one Mo atom on free-standing monolayer h-BN with a six-atom hole (one ring) whose 6 rim atoms each carry one H by r²SCAN+rVV10 (remark: this method missed its lab check; the top is a crossing of two electronic states) -> penetration transition-state energy vs. free atom 0.46 eV, energy relative to bulk Mo at the transition state for passing through 6.46 eV, energy of the penetration transition state referenced to the adatom on the pristine sheet 0.71 eV
one Y atom on free-standing graphene with a single C vacancy whose 3 rim atoms are replaced by N by HSE06+rVV10 on r²SCAN+rVV10 geometries (remark: the same calculation in r2SCAN+rVV10 missed its lab check; the highest hop lies on one face, not in the crossing) -> penetration transition-state energy vs. free atom -2.90 eV, energy of the penetration transition state referenced to the adatom on the pristine sheet -1.20 eV
one Ru atom on a free-standing octahedral (1T) PtSe2 monolayer missing one Se atom from its upper face by RPBE on r²SCAN+rVV10 geometries (remark: the same calculation in r2SCAN+rVV10 missed its lab check; the top is a crossing of two electronic states) -> penetration transition-state energy vs. free atom -1.75 eV, energy of the penetration transition state referenced to the adatom on the pristine sheet 0.84 eV
one Ta atom on a free-standing octahedral (1T) HfSe2 monolayer missing one Se atom from its upper face by rev-vdW-DF2 on r²SCAN+rVV10 geometries (remark: the same calculation in r2SCAN+rVV10 missed its lab check; may not be converged) -> penetration transition-state energy vs. free atom -3.95 eV, energy of the penetration transition state referenced to the adatom on the pristine sheet 1.25 eV